Compound	Symmetry	Case	Method	Seebeck coefficient calculated with AMSET at 600 K and an electron concentration of 10¹⁹ cm⁻³ [uV/K]
BiSrLi	P63/mmc	temperature: 600, bands: hse06, carriers: electrons, doping: 19	AMSET without the carriers' screening of phonons (r2SCAN's bands fitted to HSE06's, with spin-orbit coupling)	-398
TlInSe2 (thallium indium diselenide)	R3m	temperature: 600, carriers: electrons, doping: 19	AMSET in r2SCAN with spin-orbit coupling	-343